{"formula": "intermetallic NaIr2Ga2", "sg": "P4/mbm", "xc": "r2SCAN meta-GGA", "mean Bader basin volume (Na) [Å³]": 8.0, "mean Bader basin volume (Ir) [Å³]": 22.5, "mean Bader basin volume (Ga) [Å³]": 12.1}
{"formula": "Ag6ScF12 (silver scandium fluoride)", "sg": "R-3", "xc": "r2SCAN meta-GGA", "mean Bader basin volume (Ag) [Å³]": 17.5, "mean Bader basin volume (Sc) [Å³]": 8.1, "mean Bader basin volume (F) [Å³]": 13.8}
{"formula": "Ti3Nb2Mn", "sg": "P21/m", "xc": "r2SCAN meta-GGA", "mean Bader basin volume (Ti) [Å³]": 13.2, "mean Bader basin volume (Nb) [Å³]": 20.4, "mean Bader basin volume (Mn) [Å³]": 20.6}
{"formula": "C12H10Cl2N6S2Zn", "sg": "C2/c", "xc": "r2SCAN+rVV10", "mean Bader basin volume (Zn) [Å³]": 11.8, "mean Bader basin volume (C) [Å³]": 9.6, "mean Bader basin volume (N) [Å³]": 15.1, "mean Bader basin volume (H) [Å³]": 5.2, "mean Bader basin volume (S) [Å³]": 20.4, "mean Bader basin volume (Cl) [Å³]": 31.9}
{"formula": "Rb6HgO2", "sg": "P-31m", "xc": "r2SCAN+rVV10", "mean Bader basin volume (Rb) [Å³]": 39.1, "mean Bader basin volume (Hg) [Å³]": 89.0, "mean Bader basin volume (O) [Å³]": 22.1}
{"formula": "Tl4AtBr3", "sg": "Cmmm", "xc": "r2SCAN+rVV10", "mean Bader basin volume (Tl) [Å³]": 33.3, "mean Bader basin volume (At) [Å³]": 51.6, "mean Bader basin volume (Br) [Å³]": 39.6}
{"formula": "intermetallic La11Au4Al9", "sg": "Cmmm", "xc": "r2SCAN meta-GGA", "mean Bader basin volume (La) [Å³]": 24.4, "mean Bader basin volume (Au) [Å³]": 29.1, "mean Bader basin volume (Al) [Å³]": 28.2}
{"formula": "C12H9O3PSe", "sg": "R3c", "xc": "r2SCAN+rVV10", "mean Bader basin volume (C) [Å³]": 11.8, "mean Bader basin volume (H) [Å³]": 6.2, "mean Bader basin volume (P) [Å³]": 8.2, "mean Bader basin volume (O) [Å³]": 14.4, "mean Bader basin volume (Se) [Å³]": 39.0}